Simulation summary

DFT-PBEsol predicts that LiYbO2 (space group I41/amd, #141) has a f-electron excitation energy to the unoccupied bands in the Hubbard-I approximation of 7.1 eV. DFT-HSE06 predicts that NaAl(CO3)2 (space group R32, #155) has a computed E_g of 6.11 eV. DFT-r2SCAN predicts that CsBrCl (space group I4/mmm) has a computed E_g (direct) of 2.74 eV. DFT-PBEsol predicts that LiCuZr2S4 (space group P2/m) has a computed E_g of 0.00 eV. r²SCAN+rVV10 gives Th3HfSb5 (space group P63/mcm, #193) a mean atomic volume of 27.0 Å³ per atom. r²SCAN+rVV10 predicts that Rb2TlInTe4 (space group I-4, #82) has a formation energy from the elements of -0.71 eV atom⁻¹. r²SCAN+U predicts that Co3TeO6 (space group C2/c) has a G-modulus of 56 GPa and an elastic modulus of 147 GPa. DFT-r2SCAN predicts that CaPt2Si2 (space group I4/mmm, #139) (spin polarisation off) has a volumetric mass density of 9.27 g cm⁻³, a cohesive energy of 5.52 eV atom⁻¹ and a DOS at the Fermi level of 0.47 per eV per atom. DFT-r2SCAN predicts that La3Re2N7 (space group I4/mmm, #139) has a net magnetization of 0.15 μB/atom. DFT-r2SCAN gives Gd4Mg2Ni2Ag (space group Cmmm, #65) a net magnetization of 3.41 μB/atom. DFT-HSE06 predicts that CsAgI2 (space group I-42d, #122) has a computed E_g of 2.81 eV. r²SCAN+rVV10 gives CuFeO(OH)2F (space group Cc, #9) a formation energy from the elements of -1.41 eV atom⁻¹. r²SCAN+rVV10 predicts that ordered Rb0.5Li0.5Br (space group Cmcm, #63) has a net magnetization of 0.00 μB/atom. DFT-r2SCAN predicts that half-Heusler NbRuSb (space group F-43m, #216) has a volumetric mass density of 8.96 g cm⁻³ and a cohesive energy of 5.62 eV atom⁻¹. r²SCAN+rVV10 gives Hf3NiN (space group Cmcm) a bulk modulus B of 188 GPa, a G-modulus of 104 GPa and an elastic modulus of 263 GPa. DFT-HSE06 gives Ba2HfSnO6 (space group Fm-3m) a mean atomic volume of 14.2 Å³ per atom.